Simulation summary

Formula & Space group & System & Functional & D(E) averaged from about 0.4 eV below to about 0.4 eV above E$_{F}$ [states/eV per atom] \\
\hline
HfSeTe & P3m1 & point defect $\mathrm{Br_{Se}}$ (site 1 of 4), 1 of 16 replaced & rev-vdW-DF2 & 0.266 \\
AlAs$_{2}$Ga$_{3}$N$_{2}$ & Cm & point defect $\mathrm{As_{Ga}}^{×}$ (site 2 of 3), 32 atoms/cell & r²SCAN & 0.078 \\
Mg6IrPd2 & P-3m1 & - & HSE06 & 0.297 \\
CaNi2Zn3 & P6/mmm & Cu substituting for Ni, 1 in 12 & N12 & 0.467 \\